DFT results

compound  system  method  remark  spin population summed over all Si atoms [electrons]  spin population summed over all Y atoms [electrons]
Si  substitutional Y (Y<sub>Si</sub>), charge 0, spin 1/2, about C1 symmetry  PBEsol on HSE06 geometries  sensitive to the k-mesh  0.95  0.05